First-principles data

| Formula | Space group | Theory | Elastic stiffness constant C46 [GPa] |
|---|---|---|---|
| Ca₈Pt₂Ag | Cm | DFT (r2SCAN) | -0.8 |
| Ba₂CoIr₃O₁₂ | C2/m | r²SCAN+U | 0.3 |